Simulation summary

In4Sb3I3 in P2/m, no. 10, (001) plane strained biaxially by -1.5% | PET-MAD-S 1.6 (machine-learned potential) | volume: 34.0 Å3/atom